## In₃BiS₄ (Cc)
r²SCAN+rVV10 and r²SCAN results
elastic stiffness constant C46: -2.6 GPa

## Zn3In2Se6 (R3)
r²SCAN+rVV10 and r²SCAN results
elastic stiffness constant C15: -0.6 GPa

## Sr(OH)2·H2O (Pmc21)
r²SCAN+rVV10 and r²SCAN results
elastic stiffness constant C44: 15.4 GPa
elastic stiffness constant C55: 27.1 GPa
elastic stiffness constant C66: 30.0 GPa

## ZnO (P6₃mc)
r²SCAN results
elastic stiffness constant C11: 210 GPa
elastic stiffness constant C12: 134 GPa
elastic stiffness constant C13: 108 GPa
elastic stiffness constant C33: 234 GPa
elastic stiffness constant C44: 36.0 GPa

## hexagonal Ga₂S₃
r²SCAN results
elastic stiffness constant C11: 62.9 GPa
elastic stiffness constant C12: 18.4 GPa
elastic stiffness constant C13: 18.8 GPa
elastic stiffness constant C33: 111 GPa
elastic stiffness constant C44: 26.8 GPa

## MgSrBaSb₂ (Cmc2₁)
r²SCAN+rVV10 and r²SCAN results
elastic stiffness constant C44: 16.7 GPa
elastic stiffness constant C55: 28.1 GPa
elastic stiffness constant C66: 34.2 GPa

## Cd4TeSe3 (P-43m)
r²SCAN+rVV10 and r²SCAN results
elastic stiffness constant C11: 61.5 GPa
elastic stiffness constant C12: 45.7 GPa
elastic stiffness constant C44: 20.6 GPa

## Ga₃LaCaOS₆ (P2₁)
r²SCAN results
elastic stiffness constant C11: 110 GPa
elastic stiffness constant C12: 33.0 GPa
elastic stiffness constant C13: 32.3 GPa
elastic stiffness constant C22: 109 GPa
elastic stiffness constant C23: 48.0 GPa
elastic stiffness constant C33: 107 GPa

## MgZnSe2 (R3m)
r²SCAN+rVV10 and r²SCAN results
elastic stiffness constant C11: 93.5 GPa
elastic stiffness constant C12: 42.5 GPa
elastic stiffness constant C13: 37.1 GPa
elastic stiffness constant C33: 103 GPa
elastic stiffness constant C44: 17.7 GPa
elastic stiffness constant C14: -8.0 GPa

## ordered In₀.₂₅Al₀.₇₅N (Cm)
r²SCAN results
elastic stiffness constant C46: -5.1 GPa

## Ba3SrMg4F16 (Cm)
r²SCAN results
elastic stiffness constant C11: 85.3 GPa
elastic stiffness constant C12: 47.2 GPa
elastic stiffness constant C13: 40.7 GPa
elastic stiffness constant C22: 149 GPa
elastic stiffness constant C23: 57.7 GPa
elastic stiffness constant C33: 90.2 GPa

## chlorosodalite (Al₃Na₄Si₃O₁₂Cl)
r²SCAN results
elastic stiffness constant C11: 91.7 GPa
elastic stiffness constant C12: 43.1 GPa
elastic stiffness constant C44: 35.5 GPa

## CoCuTeO₆ (Pc)
r²SCAN+U and HSE06 results
elastic stiffness constant C46: -0.9 GPa

## KNiP3O9 (R3)
r²SCAN+U and HSE06 results
elastic stiffness constant C11: 91.3 GPa
elastic stiffness constant C12: 31.7 GPa
elastic stiffness constant C13: 8.4 GPa
elastic stiffness constant C33: 89.4 GPa
elastic stiffness constant C44: 39.8 GPa
elastic stiffness constant C14: 1.0 GPa

## BiAgY₂O₆ (R3)
r²SCAN results
elastic stiffness constant C15: 2.6 GPa

## CdCa₂P₂ (Cmc2₁)
r²SCAN results
elastic stiffness constant C44: 33.0 GPa
elastic stiffness constant C55: 41.1 GPa
elastic stiffness constant C66: 39.3 GPa

## YScO₄ (Cm)
r²SCAN results
elastic stiffness constant C44: 97.8 GPa
elastic stiffness constant C55: 109 GPa
elastic stiffness constant C66: 73.0 GPa
elastic stiffness constant C15: -49.0 GPa
elastic stiffness constant C25: 16.8 GPa
elastic stiffness constant C35: 7.6 GPa

## Al₂GeO₄ (Ama2)
r²SCAN results
elastic stiffness constant C44: 19.4 GPa
elastic stiffness constant C55: 57.2 GPa
elastic stiffness constant C66: 25.1 GPa

## NbMnLaCaO₆ (Pc)
r²SCAN+U and HSE06 results
elastic stiffness constant C11: 243 GPa
elastic stiffness constant C12: 111 GPa
elastic stiffness constant C13: 109 GPa
elastic stiffness constant C22: 229 GPa
elastic stiffness constant C23: 110 GPa
elastic stiffness constant C33: 220 GPa

## Sc3AlO6 (Cmc21)
r²SCAN results
elastic stiffness constant C11: 355 GPa
elastic stiffness constant C12: 79.7 GPa
elastic stiffness constant C13: 102 GPa
elastic stiffness constant C22: 293 GPa
elastic stiffness constant C23: 98.4 GPa
elastic stiffness constant C33: 399 GPa

## Mo₃WSe₂S₆ (P-6m2)
r²SCAN+rVV10 and r²SCAN results
elastic stiffness constant C11: 226 GPa
elastic stiffness constant C12: 56.2 GPa
elastic stiffness constant C13: 10.5 GPa
elastic stiffness constant C33: 48.7 GPa
elastic stiffness constant C44: 15.7 GPa

## Ca₄SmO₁₀B₃ (Cm)
r²SCAN results
elastic stiffness constant C44: 26.0 GPa
elastic stiffness constant C55: 44.6 GPa
elastic stiffness constant C66: 47.1 GPa
elastic stiffness constant C15: 1.8 GPa
elastic stiffness constant C25: -0.3 GPa
elastic stiffness constant C35: 5.1 GPa

## ZnSrO₂ (Pna2₁)
r²SCAN results
elastic stiffness constant C11: 118 GPa
elastic stiffness constant C12: 87.7 GPa
elastic stiffness constant C13: 71.3 GPa
elastic stiffness constant C22: 106 GPa
elastic stiffness constant C23: 84.9 GPa
elastic stiffness constant C33: 110 GPa

## CsLiN₂H₄ (P6₂22)
r²SCAN results
elastic stiffness constant C11: 29.3 GPa
elastic stiffness constant C12: 13.6 GPa
elastic stiffness constant C13: 13.0 GPa
elastic stiffness constant C33: 53.0 GPa
elastic stiffness constant C44: 8.6 GPa

## SnAu₂SrS₄ (I222)
r²SCAN+rVV10 and r²SCAN results
elastic stiffness constant C11: 76.0 GPa
elastic stiffness constant C12: 17.7 GPa
elastic stiffness constant C13: 32.6 GPa
elastic stiffness constant C22: 56.5 GPa
elastic stiffness constant C23: 21.8 GPa
elastic stiffness constant C33: 36.1 GPa

## RbIO₂F₂ (Pca2₁)
r²SCAN results
elastic stiffness constant C44: 11.9 GPa
elastic stiffness constant C55: 7.2 GPa
elastic stiffness constant C66: 10.3 GPa

## Cd₂HgSe₂S (Cmc2₁)
r²SCAN+rVV10 and r²SCAN results
elastic stiffness constant C11: 75.3 GPa
elastic stiffness constant C12: 49.1 GPa
elastic stiffness constant C13: 43.0 GPa
elastic stiffness constant C22: 74.6 GPa
elastic stiffness constant C23: 43.4 GPa
elastic stiffness constant C33: 87.0 GPa

## β-HgCu₂I₄
r²SCAN+rVV10 and r²SCAN results
elastic stiffness constant C11: 35.2 GPa
elastic stiffness constant C12: 24.8 GPa
elastic stiffness constant C13: 19.5 GPa
elastic stiffness constant C33: 28.4 GPa
elastic stiffness constant C44: 12.0 GPa
elastic stiffness constant C66: 17.4 GPa

## YKGeS₄ (P2₁)
r²SCAN+rVV10 and r²SCAN results
elastic stiffness constant C44: 9.9 GPa
elastic stiffness constant C55: 15.0 GPa
elastic stiffness constant C66: 17.9 GPa
elastic stiffness constant C15: -9.5 GPa
elastic stiffness constant C25: 0.0 GPa
elastic stiffness constant C35: 0.6 GPa

## Ba₅P₂OS (Cmc2₁)
r²SCAN+rVV10 and r²SCAN results
elastic stiffness constant C44: 13.4 GPa
elastic stiffness constant C55: 31.8 GPa
elastic stiffness constant C66: 24.0 GPa

## AlPO4 (P21)
r²SCAN results
elastic stiffness constant C11: 44.4 GPa
elastic stiffness constant C12: 10.0 GPa
elastic stiffness constant C13: 11.4 GPa
elastic stiffness constant C22: 52.1 GPa
elastic stiffness constant C23: -7.2 GPa
elastic stiffness constant C33: 38.5 GPa

## BaI₂ (P-62m)
r²SCAN+rVV10 and r²SCAN results
elastic stiffness constant C11: 41.6 GPa
elastic stiffness constant C12: 22.1 GPa
elastic stiffness constant C13: 19.5 GPa
elastic stiffness constant C33: 33.8 GPa
elastic stiffness constant C44: 15.3 GPa